Relaxed structures from a DFT study of interstitial Ag at the S core of the 30° Shockley partial in ZnS (F-43m)

They can include metastable forms and reference structures, such as a clean host or a free molecule. Learned potentials proposed many of the starting structures, and made any amorphous part.

Carriers that the clean core traps (288 S and 288 Zn atoms, charge +1, net moment 1 μB), relaxed in r2SCAN:
576
Lattice="20.4859 -18.6917 0.9476 19.2474 18.6917 -1.1336 0 0 15.2456" pbc="T T T"
Zn 12.669 9.678 -0.467
Zn 25.899 9.761 -0.527
S 12.693 12.035 -0.464
S 25.894 12.073 -0.488
S 21.55 5.832 -0.365
Zn 17.109 6.58 -0.367
Zn 23.729 6.637 -0.424
S 17.1 8.921 -0.402
S 23.711 8.957 -0.443
Zn 19.301 9.708 -0.396
S 19.317 12.043 -0.378
Zn 14.913 12.795 -0.391
Zn 21.519 12.842 -0.406
Zn 21.609 3.506 -0.279
S 21.56 15.174 -0.342
Zn 17.184 15.932 -0.303
S 24.026 -0.4 -0.072
Zn 19.604 0.386 -0.081
Zn 26.154 0.443 -0.104
S 10.966 -0.542 0
S 17.434 -0.4 -0.049
Zn 13.017 0.359 -0.038
S 22.009 -3.501 0.099
Zn 17.562 -2.727 0.111
Zn 24.201 -2.738 0.116
S 15.385 -3.512 0.201
S 28.753 -3.443 0.218
Zn 15.442 -5.833 0.268
Zn 28.739 -5.829 0.303
S 13.259 -6.636 0.401
Zn 11.03 -2.752 0.41
Zn 30.993 -2.779 0.538
Zn 8.851 -5.85 0.552
S 8.839 -3.545 0.625
S 35.446 -3.549 0.625
Zn 4.519 -2.71 0.738
S 31.182 -0.401 0.807
S 37.779 -0.417 0.758
Zn 9.073 0.379 0.812
Zn 35.611 0.378 0.802
S 4.611 -0.374 0.851
Zn 2.438 0.409 0.912
S 35.749 2.707 0.984
Zn 4.827 3.524 1.074
Zn 31.47 3.603 1.113
S 9.308 2.707 1.161
S 31.446 5.898 1.184
Zn 7.111 6.615 1.218
Zn 29.257 0.629 1.315
S 29.255 2.874 1.347
Zn 11.564 3.396 1.422
S 11.556 5.771 1.395
Zn 27.019 6.69 1.355
S 13.776 8.904 1.447
S 27.012 8.994 1.369
Zn 24.812 12.868 1.429
S 18.237 5.819 1.546
S 24.851 5.859 1.478
Zn 13.766 6.548 1.486
Zn 20.428 6.606 1.538
S 20.411 8.938 1.508
Zn 15.985 9.681 1.501
Zn 22.605 9.737 1.468
S 16.011 12.027 1.514
S 22.613 12.064 1.493
Zn 18.22 12.814 1.531
S 16.109 2.704 1.6
S 22.733 2.719 1.635
Zn 18.297 3.484 1.631
Zn 24.883 3.545 1.555
S 18.269 15.153 1.595
Zn 20.481 15.958 1.574
S 20.731 -0.4 1.835
S 27.327 -0.383 1.829
Zn 16.302 0.376 1.845
Zn 22.894 0.396 1.815
S 14.139 -0.409 1.905
S 23.086 -15.946 2.016
S 18.687 -3.507 2.02
S 25.36 -3.485 2.039
Zn 20.871 -2.731 1.992
Zn 18.71 -15.177 2.058
S 18.765 -12.847 2.13
S 25.373 -12.825 2.102
Zn 20.971 -12.054 2.098
S 20.989 -9.719 2.122
Zn 23.193 -8.942 2.122
S 23.188 -6.599 2.092
Zn 18.747 -5.836 2.1
Zn 25.391 -5.839 2.124
Zn 27.568 -2.751 2.086
Zn 14.26 -2.728 2.104
Zn 14.411 -12.038 2.218
S 27.62 -9.721 2.177
Zn 16.587 -8.939 2.176
S 16.557 -6.618 2.167
S 29.851 -6.608 2.226
S 14.391 -9.728 2.265
Zn 29.837 -8.978 2.272
Zn 12.148 -5.843 2.313
S 12.099 -3.538 2.322
Zn 9.97 -8.932 2.396
S 9.951 -6.626 2.446
Zn 32.077 -5.886 2.384
S 32.115 -3.523 2.446
Zn 34.357 -2.776 2.533
S 5.592 -3.5 2.632
Zn 7.804 -2.711 2.553
S 7.9 -0.381 2.677
S 34.487 -0.427 2.696
Zn 32.357 0.425 2.735
Zn 38.891 0.389 2.67
S 1.335 -0.394 2.809
Zn 5.738 0.414 2.755
Zn 34.699 3.52 2.898
S 32.484 2.734 3.001
S 5.929 2.75 2.978
Zn 8.174 3.495 3.045
S 8.212 5.844 3.132
Zn 30.349 6.68 3.105
S 28.141 5.927 3.249
S 10.455 8.926 3.244
Zn 28.117 3.641 3.265
Zn 10.444 6.559 3.286
Zn 12.67 9.679 3.346
Zn 25.899 9.762 3.285
S 12.694 12.036 3.347
S 25.894 12.075 3.325
S 12.739 2.669 3.374
S 14.902 5.796 3.405
S 21.55 5.832 3.446
Zn 17.103 6.576 3.444
Zn 23.729 6.637 3.387
S 17.098 8.917 3.41
S 23.711 8.957 3.368
Zn 19.299 9.706 3.415
S 19.317 12.042 3.433
Zn 14.913 12.796 3.42
Zn 21.519 12.842 3.406
S 26.007 2.747 3.466
Zn 14.943 3.449 3.481
Zn 21.608 3.506 3.532
S 21.562 15.175 3.47
Zn 17.184 15.933 3.507
S 19.435 2.712 3.55
S 24.026 -0.401 3.735
Zn 19.607 0.385 3.726
Zn 26.154 0.442 3.705
S 17.441 -0.403 3.755
Zn 12.967 0.348 3.769
Zn 21.998 -15.168 3.927
S 22.009 -3.502 3.907
Zn 17.559 -2.73 3.919
Zn 24.201 -2.739 3.926
S 19.785 -15.968 3.956
S 22.063 -12.831 3.999
Zn 17.684 -12.056 4.042
Zn 24.276 -12.052 4.009
S 24.303 -9.707 4.03
Zn 19.884 -8.944 4.029
S 19.866 -6.612 4.005
S 26.526 -6.586 4.041
Zn 22.061 -5.839 3.991
S 15.384 -3.518 4.007
S 28.753 -3.443 4.029
S 15.48 -12.852 4.109
S 17.685 -9.73 4.074
Zn 26.516 -8.944 4.076
Zn 15.443 -5.838 4.076
Zn 28.739 -5.829 4.115
Zn 13.286 -8.948 4.178
S 13.259 -6.639 4.201
S 11.079 -9.709 4.287
Zn 11.027 -2.751 4.267
Zn 30.993 -2.779 4.349
Zn 8.851 -5.85 4.369
S 8.839 -3.544 4.444
S 35.447 -3.548 4.436
Zn 4.521 -2.708 4.552
S 11.054 -0.521 4.571
S 31.182 -0.402 4.618
S 37.78 -0.417 4.565
Zn 9.011 0.403 4.611
Zn 35.611 0.379 4.612
S 4.622 -0.373 4.657
Zn 2.445 0.408 4.719
S 35.749 2.707 4.794
Zn 4.827 3.522 4.886
Zn 31.47 3.601 4.924
S 9.281 2.725 4.965
S 31.446 5.894 4.994
Zn 7.109 6.618 5.035
Zn 29.256 0.627 5.126
S 29.254 2.872 5.157
Zn 11.547 3.378 5.232
S 11.552 5.76 5.208
Zn 27.018 6.687 5.166
S 27.01 8.991 5.18
Zn 24.809 12.867 5.242
S 24.85 5.858 5.289
Zn 13.761 6.542 5.298
Zn 20.426 6.606 5.349
S 13.774 8.899 5.259
S 20.41 8.937 5.32
Zn 15.982 9.677 5.312
Zn 22.603 9.736 5.279
S 16.009 12.024 5.326
S 22.611 12.063 5.305
Zn 18.218 12.812 5.342
S 16.11 2.697 5.41
S 22.734 2.718 5.446
Zn 18.296 3.484 5.442
Zn 24.884 3.544 5.366
S 18.235 5.818 5.357
S 18.267 15.152 5.406
Zn 20.478 15.958 5.384
S 20.738 -0.401 5.641
S 27.326 -0.384 5.639
Zn 22.899 0.396 5.624
S 14.194 -0.425 5.721
Zn 16.337 0.369 5.663
S 23.087 -15.947 5.828
S 18.691 -3.51 5.826
S 25.359 -3.486 5.85
Zn 20.874 -2.732 5.8
Zn 18.71 -15.177 5.868
S 18.764 -12.847 5.94
S 25.373 -12.826 5.915
Zn 20.971 -12.054 5.908
S 20.988 -9.719 5.933
Zn 23.192 -8.942 5.932
S 23.187 -6.599 5.903
Zn 18.749 -5.839 5.909
Zn 25.39 -5.84 5.936
Zn 27.567 -2.752 5.897
Zn 14.276 -2.737 5.924
Zn 14.412 -12.046 6.025
S 27.619 -9.719 5.991
Zn 16.588 -8.945 5.985
S 16.56 -6.624 5.973
S 29.851 -6.607 6.038
S 14.393 -9.737 6.067
Zn 29.837 -8.977 6.085
Zn 12.163 -5.888 6.133
Zn 9.968 -8.941 6.208
Zn 32.077 -5.886 6.196
S 12.131 -3.594 6.154
S 9.953 -6.635 6.259
S 32.115 -3.522 6.257
Zn 34.357 -2.776 6.344
S 5.588 -3.501 6.447
Zn 7.798 -2.708 6.369
S 7.867 -0.378 6.507
S 34.487 -0.427 6.506
Zn 32.357 0.424 6.546
Zn 38.888 0.389 6.478
S 1.332 -0.394 6.613
Zn 5.71 0.415 6.584
Zn 34.699 3.519 6.709
S 32.483 2.733 6.813
S 5.92 2.751 6.796
Zn 8.166 3.491 6.865
S 8.209 5.841 6.949
Zn 30.348 6.672 6.916
Zn 28.117 3.638 7.076
S 28.14 5.924 7.06
Zn 10.443 6.553 7.097
S 10.454 8.921 7.056
Zn 25.898 9.759 7.096
S 25.893 12.071 7.137
S 12.732 2.641 7.184
S 14.897 5.786 7.215
Zn 23.729 6.636 7.198
S 17.095 8.913 7.221
S 23.71 8.956 7.18
Zn 12.668 9.677 7.156
Zn 19.296 9.703 7.226
S 12.693 12.034 7.158
S 19.313 12.04 7.245
Zn 14.912 12.794 7.231
Zn 21.515 12.84 7.218
S 26.006 2.746 7.277
Zn 14.938 3.437 7.288
Zn 21.612 3.508 7.342
S 21.55 5.833 7.257
Zn 17.099 6.57 7.255
S 21.554 15.172 7.282
Zn 17.182 15.932 7.318
S 19.439 2.713 7.359
S 24.026 -0.401 7.548
Zn 19.632 0.388 7.539
Zn 26.154 0.441 7.517
S 17.474 -0.409 7.568
Zn 12.997 0.321 7.569
Zn 21.996 -15.168 7.738
S 22.009 -3.501 7.718
Zn 17.576 -2.735 7.73
Zn 24.201 -2.739 7.737
S 19.783 -15.967 7.767
S 22.062 -12.831 7.81
Zn 24.275 -12.052 7.82
S 24.302 -9.707 7.841
Zn 19.883 -8.944 7.84
S 19.865 -6.612 7.817
Zn 22.06 -5.839 7.802
S 15.408 -3.534 7.818
S 28.752 -3.443 7.841
S 15.479 -12.854 7.921
Zn 17.683 -12.057 7.853
S 17.684 -9.731 7.886
Zn 26.515 -8.945 7.89
S 26.525 -6.586 7.853
Zn 15.453 -5.852 7.887
Zn 28.738 -5.829 7.927
Zn 13.293 -8.98 7.988
S 13.279 -6.678 8.011
S 11.079 -9.718 8.098
Zn 11.046 -2.83 8.078
Zn 8.85 -5.86 8.179
S 35.445 -3.55 8.247
Zn 30.993 -2.779 8.161
S 8.837 -3.551 8.256
Zn 4.512 -2.711 8.365
S 11.027 -0.564 8.355
S 31.182 -0.402 8.43
S 37.778 -0.417 8.375
Zn 8.955 0.389 8.446
Zn 35.61 0.379 8.423
S 4.592 -0.376 8.473
Zn 2.423 0.411 8.531
S 35.747 2.708 8.606
Zn 4.821 3.525 8.703
Zn 31.47 3.598 8.736
S 9.287 2.705 8.778
S 31.446 5.892 8.807
Zn 29.256 0.626 8.939
Zn 7.109 6.612 8.853
S 29.254 2.87 8.97
Zn 11.557 3.371 9.046
S 11.553 5.751 9.019
Zn 27.018 6.685 8.978
S 27.009 8.988 8.991
S 24.85 5.857 9.101
Zn 13.76 6.539 9.107
S 13.773 8.897 9.069
S 20.409 8.936 9.131
Zn 15.981 9.676 9.123
Zn 22.602 9.734 9.091
S 16.007 12.023 9.137
S 22.609 12.061 9.116
Zn 24.806 12.863 9.053
S 16.115 2.698 9.217
Zn 18.3 3.484 9.25
Zn 24.885 3.543 9.178
S 18.236 5.818 9.167
Zn 20.427 6.605 9.16
Zn 18.216 12.811 9.154
S 18.263 15.151 9.218
Zn 20.474 15.957 9.197
S 22.735 2.719 9.257
Zn 22.903 0.396 9.44
S 14.22 -0.434 9.507
S 20.743 -0.4 9.461
S 27.325 -0.384 9.452
Zn 16.358 0.371 9.456
S 23.081 -15.946 9.641
S 18.697 -3.511 9.644
Zn 20.878 -2.731 9.615
Zn 18.708 -15.176 9.679
S 25.37 -12.824 9.728
Zn 20.969 -12.053 9.719
S 20.986 -9.717 9.745
Zn 23.191 -8.942 9.744
S 23.186 -6.598 9.715
Zn 18.751 -5.839 9.724
Zn 25.389 -5.839 9.748
S 25.358 -3.485 9.662
Zn 14.296 -2.751 9.724
Zn 27.567 -2.752 9.709
S 18.763 -12.846 9.752
Zn 14.413 -12.052 9.84
S 27.618 -9.723 9.804
Zn 16.589 -8.947 9.8
S 16.563 -6.626 9.791
S 29.85 -6.609 9.849
S 14.396 -9.744 9.887
Zn 29.836 -8.979 9.896
Zn 12.175 -5.933 9.931
S 12.165 -3.646 9.94
Zn 9.967 -8.947 10.018
Zn 32.076 -5.887 10.007
S 9.954 -6.642 10.068
S 32.114 -3.523 10.069
Zn 34.356 -2.776 10.155
Zn 7.788 -2.707 10.18
S 5.581 -3.507 10.256
S 7.822 -0.382 10.326
S 34.488 -0.427 10.318
Zn 38.88 0.39 10.291
S 1.321 -0.394 10.428
Zn 5.679 0.419 10.395
Zn 32.358 0.424 10.359
Zn 34.699 3.519 10.523
S 32.483 2.733 10.626
S 5.92 2.751 10.608
Zn 8.176 3.469 10.685
Zn 30.348 6.672 10.728
S 8.212 5.825 10.762
Zn 28.117 3.638 10.888
S 28.14 5.924 10.872
Zn 10.443 6.55 10.907
S 10.454 8.918 10.866
Zn 25.899 9.76 10.907
S 25.895 12.072 10.946
S 12.759 2.659 10.999
S 14.904 5.798 11.026
Zn 23.73 6.636 11.009
S 17.097 8.917 11.032
S 23.711 8.956 10.991
Zn 12.668 9.675 10.967
Zn 19.298 9.705 11.038
S 12.692 12.033 10.969
Zn 14.911 12.794 11.042
Zn 21.515 12.84 11.029
S 26.006 2.746 11.089
Zn 14.957 3.454 11.098
S 21.551 5.833 11.068
Zn 17.106 6.577 11.066
S 19.313 12.041 11.056
S 21.552 15.171 11.093
Zn 17.182 15.932 11.13
S 19.439 2.714 11.171
Zn 21.612 3.507 11.154
Zn 26.155 0.442 11.331
S 17.463 -0.404 11.383
S 24.027 -0.4 11.364
Zn 13.084 0.349 11.378
Zn 19.625 0.389 11.353
S 22.01 -3.5 11.534
Zn 17.578 -2.731 11.544
S 11.005 -0.575 11.476
S 19.78 -15.967 11.579
Zn 21.992 -15.166 11.55
S 22.06 -12.829 11.621
Zn 24.273 -12.05 11.633
S 19.865 -6.611 11.633
Zn 22.06 -5.839 11.616
S 15.408 -3.528 11.635
Zn 24.201 -2.738 11.55
S 15.479 -12.853 11.738
Zn 17.683 -12.056 11.667
S 17.684 -9.73 11.702
S 24.301 -9.706 11.652
Zn 19.883 -8.944 11.654
Zn 26.514 -8.945 11.701
S 26.525 -6.586 11.664
Zn 15.452 -5.847 11.701
Zn 28.738 -5.829 11.737
S 28.752 -3.443 11.652
Zn 13.294 -8.978 11.807
S 13.279 -6.675 11.833
Zn 11.054 -2.828 11.838
S 11.08 -9.717 11.911
Zn 8.852 -5.854 11.988
Zn 30.993 -2.779 11.972
S 8.843 -3.546 12.061
S 35.445 -3.55 12.059
Zn 4.509 -2.713 12.175
S 31.182 -0.402 12.242
S 37.778 -0.417 12.191
Zn 35.61 0.378 12.236
S 4.577 -0.378 12.286
Zn 2.413 0.412 12.345
Zn 9.045 0.356 12.259
S 35.748 2.707 12.419
Zn 4.82 3.527 12.513
Zn 31.47 3.601 12.548
S 9.317 2.684 12.592
S 31.446 5.895 12.62
Zn 7.11 6.611 12.66
Zn 29.257 0.628 12.751
S 29.255 2.872 12.782
S 11.557 5.759 12.829
Zn 27.019 6.688 12.789
S 27.011 8.991 12.802
Zn 11.575 3.38 12.862
S 24.851 5.858 12.912
Zn 13.765 6.545 12.919
S 13.775 8.902 12.881
S 20.411 8.937 12.942
Zn 15.983 9.679 12.935
Zn 22.604 9.736 12.902
S 16.009 12.025 12.949
S 22.611 12.062 12.927
Zn 24.809 12.865 12.862
S 16.116 2.704 13.031
Zn 24.883 3.544 12.99
S 18.238 5.82 12.979
Zn 20.429 6.607 12.972
Zn 18.218 12.813 12.966
S 18.266 15.152 13.03
Zn 20.477 15.958 13.009
S 22.733 2.719 13.07
Zn 18.302 3.486 13.063
S 14.177 -0.414 13.323
S 20.735 -0.399 13.276
S 27.327 -0.383 13.264
Zn 16.331 0.377 13.266
Zn 22.897 0.396 13.253
Zn 20.875 -2.73 13.429
S 23.08 -15.945 13.452
Zn 18.708 -15.177 13.492
S 25.37 -12.823 13.538
Zn 20.969 -12.053 13.532
S 23.187 -6.598 13.527
Zn 18.749 -5.836 13.538
S 18.692 -3.507 13.46
S 25.359 -3.485 13.474
Zn 27.568 -2.751 13.521
Zn 14.277 -2.736 13.528
S 18.763 -12.846 13.565
S 20.987 -9.718 13.557
S 27.619 -9.725 13.613
Zn 16.588 -8.941 13.614
Zn 23.192 -8.941 13.556
S 16.56 -6.62 13.608
Zn 25.39 -5.838 13.559
Zn 14.412 -12.044 13.656
S 14.393 -9.735 13.708
Zn 29.836 -8.979 13.705
S 29.851 -6.609 13.66
Zn 12.165 -5.888 13.735
S 12.136 -3.592 13.733
Zn 9.969 -8.939 13.829
Zn 32.077 -5.887 13.818
S 9.955 -6.634 13.878
S 32.115 -3.523 13.88
Zn 34.356 -2.776 13.967
Zn 7.795 -2.702 13.988
S 5.586 -3.505 14.064
S 7.843 -0.38 14.111
S 34.487 -0.428 14.131
Zn 38.884 0.389 14.106
S 1.326 -0.394 14.248
Zn 5.699 0.417 14.185
Zn 32.358 0.425 14.17
Zn 34.699 3.52 14.335
S 32.484 2.734 14.437
S 5.927 2.751 14.413
Zn 8.185 3.467 14.485
Zn 30.349 6.68 14.54
S 8.215 5.825 14.568
Zn 28.117 3.641 14.7
S 28.141 5.928 14.684
Zn 10.444 6.555 14.716
S 10.454 8.922 14.677
S 12.761 2.677 14.815
S 14.907 5.805 14.838
S 26.007 2.747 14.901
Zn 14.957 3.461 14.914
S 19.435 2.713 14.984
S 19.782 -15.968 15.39
Zn 21.994 -15.167 15.363
S 22.061 -12.83 15.433
Zn 24.274 -12.051 15.444
S 19.866 -6.611 15.443
Zn 22.061 -5.839 15.427
S 15.48 -12.852 15.549
Zn 17.683 -12.055 15.479
S 17.685 -9.729 15.512
S 24.303 -9.706 15.464
Zn 19.884 -8.944 15.465
Zn 26.515 -8.944 15.51
S 26.526 -6.586 15.474
Zn 13.286 -8.946 15.619
S 11.079 -9.708 15.723
